We ran DFT (r2SCAN) on Zr3ZnC2 in P63/mmc and found that its volume-normalized absorption cross section of a small nanosphere in water (400–700 nm) is 15 μm²/μm³ and its volume-normalized absorption cross section of a small nanosphere in water (700–1350 nm) is 7.3 μm²/μm³.
When orthorhombic Ga2 Hf1 in Imma is calculated with DFT (r2SCAN), the volume-normalized absorption cross section of a small nanosphere in water (400–700 nm) is 10 μm²/μm³ and the volume-normalized absorption cross section of a small nanosphere in water (700–1350 nm) is 4.0 μm²/μm³.
When rhombohedral P1 Sb1 Y2 in R-3m is calculated with r2SCAN+rVV10, the volume-normalized absorption cross section of a small nanosphere in water (400–700 nm) is 11 μm²/μm³ and the volume-normalized absorption cross section of a small nanosphere in water (700–1350 nm) is 5.8 μm²/μm³.
We ran DFT (r2SCAN) on orthorhombic Ag2 Pd1 Sc1 in Pmmn and found that its volume-normalized absorption cross section of a small nanosphere in water (400–700 nm) is 15 μm²/μm³ and its volume-normalized absorption cross section of a small nanosphere in water (700–1350 nm) is 8.3 μm²/μm³.
We ran DFT (r2SCAN) on YRuPtSi2 in I-4m2 and found that its volume-normalized absorption cross section of a small nanosphere in water (400–700 nm) is 19 μm²/μm³ and its volume-normalized absorption cross section of a small nanosphere in water (700–1350 nm) is 5.2 μm²/μm³.
We ran DFT (r2SCAN) on trigonal Ag1 Al1 Ga2 in P3m1 and found that its volume-normalized absorption cross section of a small nanosphere in water (400–700 nm) is 5.2 μm²/μm³ and its volume-normalized absorption cross section of a small nanosphere in water (700–1350 nm) is 1.1 μm²/μm³.
We ran DFT (r2SCAN) on tetragonal Fe1 Mn2 Rh1 in I-4m2 and found that its volume-normalized absorption cross section of a small nanosphere in water (400–700 nm) is 11 μm²/μm³ and its volume-normalized absorption cross section of a small nanosphere in water (700–1350 nm) is 3.2 μm²/μm³.
When monoclinic Bi5 Sn2 Sr4 in P2/m is calculated with r2SCAN+rVV10, the volume-normalized absorption cross section of a small nanosphere in water (400–700 nm) is 16 μm²/μm³ and the volume-normalized absorption cross section of a small nanosphere in water (700–1350 nm) is 9.5 μm²/μm³.
When tetragonal Hf1 Ir2 La1 Sc1 in I-4m2 is calculated with DFT (r2SCAN), the volume-normalized absorption cross section of a small nanosphere in water (400–700 nm) is 15 μm²/μm³ and the volume-normalized absorption cross section of a small nanosphere in water (700–1350 nm) is 5.7 μm²/μm³.
We ran DFT (r2SCAN) on tetragonal Hf2 Nb5 Ta1 in I4/mmm and found that its volume-normalized absorption cross section of a small nanosphere in water (400–700 nm) is 17 μm²/μm³ and its volume-normalized absorption cross section of a small nanosphere in water (700–1350 nm) is 3.4 μm²/μm³.
When Ni4IrPd3 in I4/mmm is calculated with DFT (r2SCAN), the volume-normalized absorption cross section of a small nanosphere in water (400–700 nm) is 14 μm²/μm³ and the volume-normalized absorption cross section of a small nanosphere in water (700–1350 nm) is 2.9 μm²/μm³.
When Mg7Pd2Zn2 in C2/m is calculated with DFT (r2SCAN), the volume-normalized absorption cross section of a small nanosphere in water (400–700 nm) is 14 μm²/μm³ and the volume-normalized absorption cross section of a small nanosphere in water (700–1350 nm) is 3.1 μm²/μm³.
When orthorhombic Cu1 Sb2 Zn1 in Amm2 is calculated with DFT (r2SCAN), the volume-normalized absorption cross section of a small nanosphere in water (400–700 nm) is 17 μm²/μm³ and the volume-normalized absorption cross section of a small nanosphere in water (700–1350 nm) is 2.5 μm²/μm³.
We ran DFT (r2SCAN) on rutile IrO2 and found that its volume-normalized absorption cross section of a small nanosphere in water (400–700 nm) is 13 μm²/μm³ and its volume-normalized absorption cross section of a small nanosphere in water (700–1350 nm) is 21 μm²/μm³.
When Y2ZrPt2 in P4/mbm is calculated with DFT (r2SCAN), the volume-normalized absorption cross section of a small nanosphere in water (400–700 nm) is 19 μm²/μm³ and the volume-normalized absorption cross section of a small nanosphere in water (700–1350 nm) is 5.5 μm²/μm³.
We ran DFT (r2SCAN) on tetragonal Ir1 Nb2 Si2 in P4/mbm and found that its volume-normalized absorption cross section of a small nanosphere in water (400–700 nm) is 9.4 μm²/μm³ and its volume-normalized absorption cross section of a small nanosphere in water (700–1350 nm) is 5.0 μm²/μm³.